First-principles data

formula, symmetry, system, method, result
Mg2CdZn2Te5, Imm2, -, GGA-PBEsol, "min. optical phonon freq. at Γ (imag. as negative) 29.99 cm⁻¹; orientationally averaged electronic relative permittivity εr,∞ 7.470; κl,avg (300 K) 5.031 W m⁻¹ K⁻¹; Tr(κL)/3 at room temperature with zero isotopic mass variance 5.149 W m⁻¹ K⁻¹; zero-frequency electronic refractive index (directional average) 2.733"
AgAl5, P-1, -, GGA-PBEsol, min. optical phonon freq. at Γ (imag. as negative) 79.78 cm⁻¹; electron-phonon coupling constant λ 0.401; electron MFP at room temperature 14.97 nm
Ga3Al2P2Sb3, R3m, -, GGA-PBEsol, min. optical phonon freq. at Γ (imag. as negative) 34.71 cm⁻¹
Ga3SbNAs3, Amm2, -, r²SCAN, min. optical phonon freq. at Γ (imag. as negative) 45.69 cm⁻¹
ScZnRhO4, Imma, "+1.5% biaxial strain in the (100) plane, other dimensions held", GGA-PBEsol, min. optical phonon freq. at Γ (imag. as negative) 103.1 cm⁻¹
LiTiRhPb, F-43m, -, GGA-PBEsol, "min. optical phonon freq. at Γ (imag. as negative) 164.5 cm⁻¹; orientationally averaged electronic relative permittivity εr,∞ 22.79; zero-frequency electronic refractive index (directional average) 4.774; extraordinary minus ordinary refractive index 0.000"
YPt3P, P4mm, under biaxial strain of -3% in the (001) plane, PET-MAD-S 1.6 (machine-learned potential), min. optical phonon freq. at Γ (imag. as negative) 78.87 cm⁻¹
HfTaPt4, Pmmm, -, PET-OMat-S (machine-learned potential), min. optical phonon freq. at Γ (imag. as negative) 67.74 cm⁻¹
RbIrS2, R-3m, -, r²SCAN, "min. optical phonon freq. at Γ (imag. as negative) 78.07 cm⁻¹; orientationally averaged electronic relative permittivity εr,∞ 7.873; zero-frequency electronic refractive index (directional average) 2.806"
Sn2PbSi5, P-42m, uniaxial [001] strain of -2.25%, GGA-PBEsol, min. optical phonon freq. at Γ (imag. as negative) 49.55 cm⁻¹
Sr2H4SeS3, Cm, uniaxial [001] strain of -3%, HSE06+D3(BJ), min. optical phonon freq. at Γ (imag. as negative) 27.42 cm⁻¹
TiWAl, Fmm2, -, GGA-PBEsol, min. optical phonon freq. at Γ (imag. as negative) 62.61 cm⁻¹; electron-phonon coupling constant λ 0.423; electron MFP at room temperature 2.784 nm
Ca3La4O9, R32, -, r²SCAN, "min. optical phonon freq. at Γ (imag. as negative) -81.90 cm⁻¹; orientationally averaged electronic relative permittivity εr,∞ 3.830; zero-frequency electronic refractive index (directional average) 1.957; extraordinary minus ordinary refractive index -0.014"
RbBaSrO6I, R3, on the lattice of CsBaSrO6I, GGA-PBEsol, "min. optical phonon freq. at Γ (imag. as negative) 85.13 cm⁻¹; orientationally averaged electronic relative permittivity εr,∞ 3.207; zero-frequency electronic refractive index (directional average) 1.791; extraordinary minus ordinary refractive index -0.073"
In2GaAs2Sb, Cm, -, GGA-PBEsol, "min. optical phonon freq. at Γ (imag. as negative) 43.14 cm⁻¹; κl,avg (300 K) 10.03 W m⁻¹ K⁻¹; Tr(κL)/3 at room temperature with zero isotopic mass variance 10.07 W m⁻¹ K⁻¹"
LaSc2S3, P-3m1, -, PET-OMat-S (machine-learned potential), min. optical phonon freq. at Γ (imag. as negative) 110.6 cm⁻¹